DFT results

Crystal & Space group & System & Functional & Remark & Result & observed \\
\hline
fluorite calcium fluoride & - & - & r²SCAN & - & formation energy -4.26 eV/atom & formation enthalpy -1219.6 kJ/mol (fluorite, 298.15 K) \\
RuNbTa$_{2}$(110) & Fm$\bar{3}$m & - & r²SCAN & - & work function 4.50 eV & - \\
NbB$_{2}$ (niobium diboride) & C2/m & - & r²SCAN & - & density 6.75 g/cm³; energy above competing phases 58 meV/atom; cohesive energy 6.97 eV/atom; states at Fermi level 0.30 per eV per atom & NbB2 (P6/mmm): cohesive energy 480.3 kcal/mol (derived from the formation enthalpy); NbB2 (hexagonal, P6/mmm): density 6.97 g/cm³ \\
Na$_{2}$S·5H$_{2}$O(111) & Cmcm & - & r2SCAN+rVV10 & may be polar & surface energy 0.47 J/m2 & - \\
ZnRbP & P6$_{3}$/mmc & - & r²SCAN & - & density 3.85 g/cm³; energy above competing phases -91 meV/atom; cohesive energy 2.42 eV/atom & - \\
Ta2Nb3O11Cl2 & Amm2 & - & r2SCAN+D4 & - & formation energy -2.78 eV/atom & - \\
B$_{2}$AsP & P$\bar{4}$m2 & - & HSE06 & - & calculated least direct gap 2.00 eV; calculated band gap with spin-orbit coupling 1.75 eV & - \\
Bi$_{2}$NiY$_{5}$(011) & Pnma & spin polarisation off & PBEsol & - & surface energy 0.93 J/m2 & - \\
full-Heusler SnMnRh$_{2}$ & - & - & r²SCAN & - & density 10.31 g/cm³; cohesive energy 4.94 eV/atom; states at Fermi level 0.29 per eV per atom & - \\
InAsO$_{4}$ (indium arsenate) & Pbcn & - & r²SCAN & - & electronic permittivity by r2SCAN 3.99 & - \\
defect chalcopyrite cadmium indium telluride(110) & - & - & the study of adsorption in HSE06 (starting from r2SCAN+rVV10's structures) & - & adsorption energy of O by HSE06 1.72 eV; adsorption energy of S by HSE06 0.58 eV; adsorption energy of O less that of S by HSE06 1.14 eV & - \\
Nb$_{2}$Bi$_{5}$O$_{12}$(10$\bar{1}$) & C2/m & - & r²SCAN & - & adsorption energy of H on an anion 0.12 eV & - \\
Sr4Co3IO12 & R-3 & - & r2SCAN+U & - & largest atomic moment 2.82 μB; magnetisation 0.00 T; lead of parallel spins over the best other order -155 meV per magnetic atom & - \\
HfCo15Ga16 & Fm-3m & (110) surface & r²SCAN & - & surface energy 1.47 J/m2 & - \\
NbW2Se2S3Cl & Pm & - & HSE06+D3 & - & calculated band gap 1.04 eV & - \\
orthorhombic perovskite LuNdO$_{3}$ & - & - & r²SCAN & without LO-TO splitting & highest zone-center phonon 632 cm-1 & - \\
ordered In$_{0.125}$Ga$_{0.875}$Sb & F$\bar{4}$3m & - & r2SCAN+rVV10 & - & elongation of the equilibrium shape 1; flatness of the equilibrium shape 1; mean surface energy of the equilibrium shape 0.68 J/m²; formation energy of a 5 nm particle -0.040 eV per atom; sphericity of the equilibrium shape 0.95 & - \\
Ta$_{2}$Ru$_{2}$LaBa$_{3}$O$_{12}$ & Pn$\bar{3}$m & - & r²SCAN & - & largest atomic moment 0.33 μB; magnetisation 0.04 T; size of the spin polarisation at Fermi level 100 %; lead of parallel spins over the best other order 5 meV per magnetic atom & - \\
FeCoAlGe & F-43m & - & r²SCAN & - & density 7.72 g/cm³; energy above competing phases 160 meV/atom; cohesive energy 4.35 eV/atom; states at Fermi level 0.19 per eV per atom & - \\
CO$_{4}$SF$_{2}$(210) & P4$_{2}$cm & - & r2SCAN+rVV10 & - & surface energy 0.11 J/m2 & - \\
Mg$_{2}$Sr$_{2}$KO$_{2}$F$_{5}$ & I4/mmm & - & HSE06 & - & calculated band gap 5.91 eV & - \\
Co$_{3}$UB$_{2}$ & P6/mmm & - & r2SCAN, harmonic & - & lowest optical phonon at Γ (negative if imaginary) by r2SCAN 129 cm⁻¹; highest phonon at Γ without the LO shift by r2SCAN 619 cm⁻¹; lowest phonon among the waves that double the cell (negative if imaginary) by r2SCAN -84 cm⁻¹; most imaginary phonon (negative, or 0 if there is none) by r2SCAN -84 cm⁻¹; top of the phonon spectrum by r2SCAN 694 cm⁻¹ & - \\
ZnCsP & P6$_{3}$/mmc & - & the study of doping limits (r2SCAN, against HSE06's band edges) & - & p-type doping limit above the valence-band top -0.42 eV; n-type doping limit below the conduction-band bottom -0.53 eV & - \\
TiZr$_{3}$O(111) & Pm$\bar{3}$m & - & r2SCAN+rVV10 & - & work function 4.32 eV & - \\
VTiTe$_{4}$ & P2/m & - & r2SCAN+D4 & - & density 6.28 g/cm³; energy above competing phases 47 meV/atom; states at Fermi level 0.39 per eV per atom & - \\
RhBi2 & I4/mmm & (001) surface, slab: large & BEEF-vdW, on RPBE's structures & - & adsorption energy of OH by BEEF-vdW 0.66 eV; adsorption energy of OOH by BEEF-vdW 3.73 eV; adsorption energy of OH less that of OOH by BEEF-vdW -3.07 eV & - \\
ordered Mg$_{0.2}$Zn$_{0.8}$S & Imm2 & ion: Mn2+ & r2SCAN+U, scaled to measurement & - & energy of Mn²⁺'s emission from r2SCAN+U 1.56 eV & - \\
NiB$_{36}$N$_{36}$ & P3m1 & - & r2SCAN+rVV10 & - & calculated band gap 2.21 eV & - \\
Y3Zr2Sn3 & P63/mcm & (0001) surface & PET-MAD, on structures that it relaxed and DFT didn't & on (0001), C next to Zr, H to Y and Zr & energy of CH4's fragments side by side by a learned potential, which relaxed the structures -0.77 eV & - \\
NbYCa$_{2}$O$_{6}$ & P2$_{1}$/c & - & G0W0 with spin-orbit coupling & - & calculated band gap 5.57 eV & - \\
LiLa4Au2As8 & P1 & - & r²SCAN & - & density 7.28 g/cm³; energy above competing phases 16 meV/atom; cohesive energy 4.21 eV/atom; states at Fermi level 0.36 per eV per atom & - \\
NiTbP & P6$_{3}$/mmc & - & r²SCAN & - & formation energy -1.35 eV/atom & - \\